[HSEsol] HfPtSSe3 (space group Pm, monoclinic), 2D form, 1 layer (remark: doubtful): E_vac − E_VBM = 5.85 eV
[DFT (PBEsol)] Ge2Sc2Se2Te3(010) (space group Cm, monoclinic), 11.4 Å film: E_vac − E_VBM = 4.74 eV
[DFT (r2SCAN)] AgAuIn2O4 (space group P-6m2), (11-20) surface, 4.9 Å film: E_vac − E_VBM = 4.67 eV
[HSE06@PBE] tetragonal BaSnF4, 2D form, 1 layer: E_vac − E_VBM = 6.37 eV
[DFT (PBEsol)] ZrO2, (001) thin film, about 8 Å thick: E_vac − E_VBM = 5.18 eV
[PBE+D3] GaAlTe2 (space group P3m1), sheet, 2 layers (remark: doubtful): E_vac − E_VBM = 4.46 eV
[DFT (r2SCAN)] scheelite-type NaO4I(001), 8.5 Å film: E_vac − E_VBM = 8.69 eV
[PBEsol+D3(BJ)] BiSb3Se3Te3 (space group Cm, monoclinic), 2D form, 2 layers (remark: doubtful): E_vac − E_VBM = 5.32 eV
[DFT (LDA)] wurtzite GaN (space group P63mc), (10-10) surface, 5.5 Å film: E_vac − E_VBM = 6.10 eV; vs measured: GaN (P63mc): ionisation energy 7.5 eV (p-type; sum of electron affinity and band gap)
[DFT (PBEsol)] WSSe, sheet (remark: doubtful): E_vac − E_VBM = 5.79 eV
[DFT (PBEsol)] alpha-Ga2O3 (space group R-3c), (10-11) surface, 8.3 Å film: E_vac − E_VBM = 7.39 eV
[DFT (LDA)] SnPt2S2Se4 (space group C2, monoclinic), 2D form, 2 layers: E_vac − E_VBM = 5.94 eV
[DFT (r2SCAN)] Na2SeO4 (space group Fddd), (010) surface, 10.4 Å film: E_vac − E_VBM = 7.51 eV
[DFT (PBE)] MgZnTe2(110) (space group Pmc21, orthorhombic), 3.9 Å film: E_vac − E_VBM = 5.61 eV
[PBE+SOC] Cs2BrI(110) (space group P4/mmm, tetragonal), 12.4 Å film: E_vac − E_VBM = 4.86 eV
[DFT (PBEsol)] alpha-quartz GeO2(0001) (space group P3221, trigonal), 5.8 Å film: E_vac − E_VBM = 8.17 eV
[HSE06@PBE] matlockite-type BaFCl (space group P4/nmm), (100) surface, 11.1 Å film: E_vac − E_VBM = 7.14 eV
[r²SCAN+D3(BJ)] BiSbTe3, 2D form: E_vac − E_VBM = 5.41 eV
[DFT (PBEsol)] AgInTe2(11-20) (space group R3m, rhombohedral), 4.7 Å film: E_vac − E_VBM = 5.43 eV
[DFT (PBEsol)] BN, sheet: E_vac − E_VBM = 5.99 eV
[DFT (PBEsol)] InSe (space group Pnnm), (001) surface, 8.3 Å film: E_vac − E_VBM = 5.38 eV
[DFT (PBEsol)] ZrTiO4(001) (space group C2/m, monoclinic), 12.9 Å film: E_vac − E_VBM = 8.29 eV
[PBE+D3(BJ)] Ga2Al2As3Sb (space group R3m), (11-20) surface, 10.2 Å film: E_vac − E_VBM = 4.89 eV
[DFT (LDA)] Ge2NCl (space group Pmn21), sheet, 2 layers: E_vac − E_VBM = 5.74 eV
[PBEsol+D3(BJ)] ZnSiN2 (space group R3m), (11-20) surface, 6.1 Å film: E_vac − E_VBM = 5.72 eV
[BLYP+D3(BJ)] Ga3As2Sb(010) (space group Imm2, orthorhombic), 12.3 Å film: E_vac − E_VBM = 4.21 eV
[DFT (PBEsol)] O3-NaScO2(11-20), 6.3 Å film: E_vac − E_VBM = 4.67 eV
[hybrid DFT (HSE06)] TiO2 (space group P6222), (10-11) surface, 3.9 Å film: E_vac − E_VBM = 8.51 eV; vs measured: TiO2 (anatase, I41/amd): ionisation energy 7.3 eV (valence band maximum relative to vacuum)
[DFT (r2SCAN)] ilmenite-type CdSnO3(11-20), 5.5 Å film: E_vac − E_VBM = 6.94 eV
[DFT (PBE)] SnGe(0001) (space group R-3m, rhombohedral), 21.2 Å film, hydrogen-capped: E_vac − E_VBM = 4.33 eV
[DFT (PBE)] W4Te5Se3, 2D form (remark: doubtful): E_vac − E_VBM = 4.68 eV
[DFT (LDA)] MgGeN2 (space group R3m), (11-20) surface, 6.4 Å film: E_vac − E_VBM = 5.32 eV